We ran DD-RSH-CAM on substitutional Be on the Mg site in ordered Mg0.25Zn0.75Se in P-43m (ordered alloy) and found that its shortest Be–Se bond length, q = +2 is 2.17 Å and its distance of the Be atom from the lattice site, charge +2 is 0.34 Å.